Q: What does GGA-PBEsol give for Al<sub>12</sub>Cu<sub>2</sub>LaSr (space group #139)?
A: The electronic DOS in a window of about ±0.4 eV centered on the Fermi energy is 0.294 states/eV per atom.

Task: estimate the GGA-PBEsol result for HfZr3Ti4Ge4 (space group Amm2).
Answer: electronic DOS in a window of about ±0.4 eV centered on the Fermi energy 0.896 states/eV per atom

Q: What does GAM give for Co<sub>5</sub>Ta (space group #65) (ferromagnetic)?
A: The electronic DOS in a window of about ±0.4 eV centered on the Fermi energy is 0.948 states/eV per atom, the spin polarization P close to the Fermi level is -61.27 % and the highest spin moment of any atom is 1.586 Bohr magnetons.

Task: estimate the r²SCAN result for Cu2Sn2Te3 (space group P21/c).
Answer: electronic DOS in a window of about ±0.4 eV centered on the Fermi energy 0.234 states/eV per atom

Q: What does GGA-PBEsol give for Ti3VO8 (space group C222) (-2.25% biaxial strain in the (100) plane, other dimensions held)?
A: The electronic DOS in a window of about ±0.4 eV centered on the Fermi energy is 0.321 states/eV per atom, the spin polarization P close to the Fermi level is 75.88 %, the highest spin moment of any atom is 0.797 Bohr magnetons, the strain-induced change in total energy is 15.44 meV atom⁻¹ and the mean in-plane stress σ<sub>∥</sub> (positive = tensile) is -9.731 GPa.

Q: What does GGA-PBEsol give for Ni<sub>4</sub>Pt<sub>3</sub>Ge<sub>4</sub> (space group #156) (+2.4% axial strain along [0001] at fixed cross-section)?
A: The electronic DOS in a window of about ±0.4 eV centered on the Fermi energy is 0.465 states/eV per atom, the strain-induced change in total energy is 3.896 meV atom⁻¹ and the uniaxial stress (tension positive) is 3.841 GPa.

Q: What does GGA-PBEsol give for Ni<sub>2</sub>Sc<sub>7</sub>Te<sub>2</sub> (space group #44) (+3% [100] uniaxial strain)?
A: The electronic DOS in a window of about ±0.4 eV centered on the Fermi energy is 0.984 states/eV per atom, the strain-induced change in total energy is 5.178 meV atom⁻¹ and the uniaxial stress (tension positive) is 2.567 GPa.

Q: What does LAK give for Pt<sub>5</sub>Co<sub>3</sub> (space group #65) (treated as non-magnetic)?
A: The electronic DOS in a window of about ±0.4 eV centered on the Fermi energy is 1.783 states/eV per atom.

Q: What does HSE06+D3(BJ) give for Sn<sub>3</sub>Hf<sub>2</sub>Te<sub>10</sub> (space group #164) (biaxially strained by -2% in the (0001) plane)?
A: The electronic DOS in a window of about ±0.4 eV centered on the Fermi energy is 0.204 states/eV per atom.

Q: What does OFR2 give for FeCo2Ni2Pt (space group Amm2) (Amm2 order with 71% unlike pairs)?
A: The electronic DOS in a window of about ±0.4 eV centered on the Fermi energy is 0.849 states/eV per atom, the spin polarization P close to the Fermi level is -56.52 % and the highest spin moment of any atom is 2.883 Bohr magnetons.

Task: estimate the r²SCAN result for Ga<sub>7</sub>NAs<sub>6</sub> (space group #160) (in the In<sub>7</sub>NAs<sub>6</sub> lattice).
Answer: electronic DOS in a window of about ±0.4 eV centered on the Fermi energy 0.100 states/eV per atom

Task: estimate the HSE result for HfPdAgAl (space group P-42m).
Answer: electronic DOS in a window of about ±0.4 eV centered on the Fermi energy 0.312 states/eV per atom

Q: What does BLYP give for Hf4CoNi3Ge4 (space group I-42m)?
A: The electronic DOS in a window of about ±0.4 eV centered on the Fermi energy is 0.638 states/eV per atom.

Task: estimate the r²SCAN+rVV10 result for Zn<sub>3</sub>Sn<sub>2</sub>HgO<sub>6</sub> (space group #99).
Answer: electronic DOS in a window of about ±0.4 eV centered on the Fermi energy 0.180 states/eV per atom

Q: What does GGA-PBEsol give for ZnAg<sub>2</sub>Au<sub>3</sub> (space group #65) (-1.5% [100] uniaxial strain)?
A: The electronic DOS in a window of about ±0.4 eV centered on the Fermi energy is 0.275 states/eV per atom, the strain-induced change in total energy is 0.446 meV atom⁻¹ and the uniaxial stress (tension positive) is -0.657 GPa.

Task: estimate the HSE result for BeCu2PbSe4 (space group Aem2).
Answer: electronic DOS in a window of about ±0.4 eV centered on the Fermi energy 0.137 states/eV per atom

Task: estimate the revTPSS result for Sn<sub>3</sub>WS<sub>2</sub>Se<sub>6</sub> (space group #156).
Answer: electronic DOS in a window of about ±0.4 eV centered on the Fermi energy 0.228 states/eV per atom

Q: What does r²SCAN give for Ga<sub>2</sub>Fe<sub>12</sub>SiGe (space group #139) (ferromagnetic)?
A: The electronic DOS in a window of about ±0.4 eV centered on the Fermi energy is 0.744 states/eV per atom, the spin polarization P close to the Fermi level is -48.36 % and the highest spin moment of any atom is 2.588 Bohr magnetons.

Q: What does OFR2 give for Pt<sub>2</sub>Nb<sub>2</sub>GeSi (space group #26) (in the Nb<sub>2</sub>Ni<sub>2</sub>GeSi lattice)?
A: The electronic DOS in a window of about ±0.4 eV centered on the Fermi energy is 0.508 states/eV per atom.

Task: estimate the HSE06+D3(BJ) result for Sn<sub>2</sub>NbZrTe<sub>8</sub> (space group #6) (remark: doubtful: the average over energy may be far from the value at the Fermi level itself, and can even change the other way).
Answer: electronic DOS in a window of about ±0.4 eV centered on the Fermi energy 0.297 states/eV per atom

Q: What does GGA-PBEsol give for PtCuNb<sub>16</sub> (space group #65) (biaxially strained by +0.8% in the (010) plane)?
A: The electronic DOS in a window of about ±0.4 eV centered on the Fermi energy is 0.965 states/eV per atom, the strain-induced change in total energy is 1.571 meV atom⁻¹ and the mean in-plane stress σ<sub>∥</sub> (positive = tensile) is 1.732 GPa.

Task: estimate the HSE result for Nb2CrMn3Co6 (space group C2/m).
Answer: electronic DOS in a window of about ±0.4 eV centered on the Fermi energy 0.253 states/eV per atom, spin polarization P close to the Fermi level 49.90 % and highest spin moment of any atom 3.719 Bohr magnetons

Task: estimate the optB86b-vdW+SOC result for Ir<sub>2</sub>CoNi<sub>13</sub> (space group #123).
Answer: electronic DOS in a window of about ±0.4 eV centered on the Fermi energy 1.685 states/eV per atom, highest spin moment of any atom 1.700 Bohr magnetons and max. abs. orbital moment on a single atom 0.080 Bohr magnetons

Task: estimate the WC result for Al<sub>3</sub>Pu (space group #221) (biaxially strained by +3% in the (001) plane).
Answer: electronic DOS in a window of about ±0.4 eV centered on the Fermi energy 1.114 states/eV per atom and highest spin moment of any atom 4.971 Bohr magnetons

Task: estimate the r²SCAN result for NbCo6Ti5 (space group Cmmm).
Answer: electronic DOS in a window of about ±0.4 eV centered on the Fermi energy 0.661 states/eV per atom, spin polarization P close to the Fermi level 66.99 % and highest spin moment of any atom 1.454 Bohr magnetons

Task: estimate the HSE12 result for In<sub>5</sub>Ag (space group #140) (under 3 GPa pressure) (remark: doubtful).
Answer: electronic DOS in a window of about ±0.4 eV centered on the Fermi energy 0.284 states/eV per atom

Task: estimate the v2-sregTM result for W4IrPtNi2Al8 (space group Fmm2).
Answer: electronic DOS in a window of about ±0.4 eV centered on the Fermi energy 0.481 states/eV per atom

Task: estimate the HSE06+D3(BJ) result for W<sub>3</sub>NbS<sub>4</sub>Se<sub>4</sub> (space group #44) (+2% [001] uniaxial strain).
Answer: electronic DOS in a window of about ±0.4 eV centered on the Fermi energy 0.228 states/eV per atom

Q: What does r²SCAN give for La3CeCu2O8 (space group Amm2) (at 6 GPa) (remark: doubtful: the average over energy may be far from the value at the Fermi level itself, and can even change the other way)?
A: The electronic DOS in a window of about ±0.4 eV centered on the Fermi energy is 0.499 states/eV per atom.

Q: What does OFR2 give for Tl<sub>5</sub>Ir<sub>2</sub> (space group #15)?
A: The electronic DOS in a window of about ±0.4 eV centered on the Fermi energy is 0.516 states/eV per atom.

Q: What does GGA-PBEsol give for Ba3TiAl2O9 (space group P-3m1) (on the lattice of Sr3TiAl2O9)?
A: The electronic DOS in a window of about ±0.4 eV centered on the Fermi energy is 0.663 states/eV per atom.

Q: What does TM give for PtFeBaP<sub>2</sub> (space group #22)?
A: The electronic DOS in a window of about ±0.4 eV centered on the Fermi energy is 0.629 states/eV per atom and the highest spin moment of any atom is 1.801 Bohr magnetons.